At the MACE-MPA-0 (machine-learned potential) level, a (100)-oriented surface of Al3Ni5 in Pbam (4.9 Å thick layer) shows a γ_surf of 2.17 J m-2. According to r2SCAN, a (10-10)-oriented surface of Ni3LaSi2 in P6_3/mmc (10.2 Å thick layer) has a γ_surf of 1.96 J m-2. According to r²SCAN+SOC, a (100)-oriented surface of PdZr2Si2 in Immm (7.6 Å thick layer) (remark: doubtful: it includes the strain energy of another functional's geometry) has a γ_surf of 2.23 J m-2. According to MACE-MPA-0 (machine-learned potential), a (001)-oriented surface of PdRb2H2 in I4/mmm (6.3 Å thick layer) has a γ_surf of 0.12 J m-2. According to HSE06, a (001)-oriented surface of Cu2Ti3O in P4_132 (6.6 Å thick layer) (remark: doubtful: it includes the strain energy of another functional's geometry) has a γ_surf of 2.05 J m-2. At the HSE06 level, a (001)-oriented surface of V5Se2S2 in C2/m (19.3 Å thick layer) (remark: doubtful: it includes the strain energy of another functional's geometry) shows a γ_surf of 0.66 J m-2. According to PET-MAD-S 1.6 (machine-learned potential), a (100)-oriented surface of GaPtNb6 in I4/mmm (7.1 Å thick layer) has a γ_surf of 2.20 J m-2. At the optB88-vdW level, a (11-20)-oriented surface of Al4NP3 in R3m (9.2 Å thick layer) (remark: doubtful: it includes the strain energy of another functional's geometry) shows a γ_surf of 0.72 J m-2. At the rev-vdW-DF2 level, a (010)-oriented surface of MoNbTaP3 in Amm2 (9.8 Å thick layer) (remark: doubtful: it includes the strain energy of another functional's geometry) shows a γ_surf of 2.70 J m-2. At the SevenNet-0 (machine-learned potential) level, the (001) surface of BaLa2SnO6 in P21/c (8.7 Å film) shows a γ_surf of 0.97 J m-2. At the PET-OMat-S (machine-learned potential) level, a (110)-oriented surface of Zn13Ni in C2/m (12.0 Å thick layer) shows a γ_surf of 0.78 J m-2. At the HSE06 level, a (110)-oriented surface of ZnCu2La3 in P4/mmm (10.3 Å thick layer) (remark: doubtful: it includes the strain energy of another functional's geometry) shows a γ_surf of 0.80 J m-2. At the PBEsol level, the (100) surface of Al2BAs3 in I-4m2 (7.5 Å film) shows a γ_surf of 0.77 J m-2. At the EAM (force field) level, the (11-20) surface of Ni2Cu4Al in R3m (6.4 Å film) shows a γ_surf of 1.67 J m-2. At the PET-OMat-S (machine-learned potential) level, a (110)-oriented surface of B2 CdTm (5.2 Å thick layer) shows a γ_surf of 0.94 J m-2. As measured, ZrO2 (monoclinic, P21/c) has a mean surface energy of 2.9 J/m² (surface enthalpy, hydrated surface, averaged over facets, calorimetry on nanoparticles). According to PBEsol, a (010)-oriented surface of orthorhombic-I zirconium(IV) oxide in Pbca (15.1 Å thick layer) has a γ_surf of 1.74 J m-2. At the LDA level, a (001)-oriented surface of CdSe (cadmium(II) selenide) in P4_2/mnm (6.5 Å thick layer) (remark: doubtful: it includes the strain energy of another functional's geometry) shows a γ_surf of 0.49 J m-2. According to PBEsol, a (11-20)-oriented surface of TaHf2C2N in P3m1 (6.4 Å thick layer) has a γ_surf of 3.44 J m-2. At the PBEsol level, a (110)-oriented surface of ordered Hf0.5Zr0.5O2 in I4_1/amd (5.3 Å thick layer) shows a γ_surf of 1.80 J m-2. At the LDA level, a (110)-oriented surface of CrMoV2 in Fm-3m (10.5 Å thick layer) (remark: doubtful: it includes the strain energy of another functional's geometry) shows a γ_surf of 3.16 J m-2. According to SevenNet-l3i5 (machine-learned potential), a (100)-oriented surface of Ga2WHf2 in P4/mbm (13.8 Å thick layer) has a γ_surf of 1.68 J m-2. At the PBEsol level, a (010)-oriented surface of GaIn3NAs3 in Cm (8.1 Å thick layer) shows a γ_surf of 0.45 J m-2. At the PET-OMat-S (machine-learned potential) level, a (100)-oriented surface of AlIn4P4Sb in I-4m2 (8.4 Å thick layer) shows a γ_surf of 0.51 J m-2. According to HSE06, the (10-11) surface of Ta6NbCo6 in R-3m (8.4 Å film) (remark: doubtful: it includes the strain energy of another functional's geometry) has a γ_surf of 3.27 J m-2.